Within LAK, AlTiSm$_{2}$O$_{6}$ in R$\bar{3}$, rhombohedral is found to have a magnetic moment of 1.10 μB/atom.

Within WC, PtPdFe2 in P4mm is found to have a magnetic moment of 1.56 μB/atom.

Within DFT (LDA), Co$_2$Sr$_3$O$_5$Cl$_2$ in I4/mmm (remark: doubtful) is found to have a magnetic moment of 0.27 μB/atom.

intermetallic BeFeNi$_2$ in P4/mmm was studied in optB88-vdW, where its magnetic moment equals 0.78 μB/atom.

Within revPBE, CuAu-type PtNi is found to have a magnetic moment of 0.48 μB/atom. Measurements on PtNi (disordered, Fm-3m) find a saturation moment per atom of 0.25 μB (disordered, vibrating sample magnetometer).

the lithium zinc cobalt fluoride Li$_2$ZnCoF$_7$ in Imma was studied in PBE+U, where its magnetic moment equals 0.00 μB/atom.

Mn$_3$Li$_3$O$_4$F$_4$ in C2/m was studied in DFT (r2SCAN), where its magnetic moment equals 0.86 μB/atom.

Within DFT (LDA), Fe$_4$N (tetrairon nitride) in P-43m is found to have a magnetic moment of 1.81 μB/atom. In experiments on Fe4N (Pm-3m), the saturation moment per atom is 1.78 μB (0 K, absolute saturation).